Task: estimate the a collision-limit estimate on ωB97M(2)//PBE0-D3(BJ) result for the gas-phase reaction IrBr → Ir + Br (remark: not checked against measurements; spin-orbit coupling is treated only roughly).
Answer: log10 of an upper bound on the high-pressure rate constant in s⁻¹ (200 °C) -17.9, log10 of an upper bound on the high-pressure rate constant in s⁻¹ (300 °C) -12.2 and log10 of an upper bound on the high-pressure rate constant in s⁻¹ (400 °C) -8.1

Task: estimate the r2SCAN+rVV10 result for the reaction O-H* + SiMe3(NMe2) → O-SiMe3* + HNMe2 (SiMe3(NMe2) = (dimethylamino)trimethylsilane) on α-cristobalite SiO2(101) slab terminated by single silanols at a coverage of 4.9 nm⁻² (cell footprint 1.63 nm²).
Answer: length of the new Si-O bond in the product 1.66 Å

Task: estimate the transition-state theory on r2SCAN+rVV10 result for the reaction MoCl4* + H2 → MoHCl3* + HCl on wurtzite CoO(0001) with 5.7 bridging OH per nm² (a model of cobalt's native oxide), carrying the product of MoCl5 → MoCl4* + Cl* (1.40 nm² cell, gas at 10 Pa) (remark: not checked against measurements; a lower path may exist; a spin crossing wasn't calculated; the precursor's own reaction is doubtful).
Answer: Arrhenius activation energy of the reaction from the adsorbed state (250 °C) 1.06 eV, log10 of the prefactor of the reaction from the adsorbed state in s⁻¹ (250 °C) 12.7, log10 of the rate constant of the reaction from the adsorbed state in s⁻¹ (250 °C) 2.5 and log10 of the reaction probability per collision (250 °C) -12.3

Q: What does DFT (LDA) give for Sc-doped polar orthorhombic HfO2 (Pca2₁) with Sc on 6.25% of cation sites and charge-compensating vacancies on 1.56% of O sites (film orientation (001), -3% biaxial strain, Hf30Sc2O63 simulation cell, one quasi-random structure) (remark: not checked against measurements)?
A: The mean static permittivity (at fixed strain) is 19.5, the static permittivity normal to the film (at fixed strain) is 21.0, the mean optical permittivity is 5.16, the static permittivity along the long axis a (at fixed strain) is 17.2, the static permittivity along b (at fixed strain) is 20.3 and the static permittivity along the polar axis c (at fixed strain) is 21.0.

Task: estimate the ωB97X-D3(BJ) result for gaseous Hf(OEt)4⁻ (doublet, anion of: tetraethoxohafnium) (remark: the ion is at best metastable).
Answer: zero-point energy 7.578 eV

Task: estimate the r2SCAN+rVV10 result for a Zr atom (bonded to 4 I, and to 3 O of the surface) of intact adsorbed ZrI4 on hydroxylated α-Al2O3(0001), with 15.3 bridging OH per nm² (coverage 0.73 per nm²).
Answer: shortest bond length Zr-I 2.87 Å, longest bond length Zr-I 2.97 Å, shortest bond length Zr-O (to the surface) 2.24 Å, longest bond length Zr-O (to the surface) 2.31 Å and height above the adsorbate-free surface's top heavy atom 1.8 Å

Task: estimate the RPBE ΔSCF on r2SCAN+rVV10 geometries result for a surface Al atom (bonded to 6 Ni and 4 Al, and to Se of the adsorbate; level with the adsorbate-free surface's top heavy atom; one of 2 alike) beside reacted H2Se (split into Se (on Al and Ni) and 2 × H (on Ni)) on clean NiAl(110) surface (θ = 1.08 nm⁻²) (remark: its lab check passed, but had no case like this; its calibration, in a metal, may not carry over; other products may be lower).
Answer: core-level Al 2p3/2 binding energy (from the Fermi level, calibrated to one measured line) 72.80 eV

Task: estimate the DFT-HSE06 result for the point defect O(i) in fluorite calcium fluoride (remark: a lower state may be missing; the carriers may be the host's own; a charge may not be stable; this method missed its lab check).
Answer: highest stable charge 2 e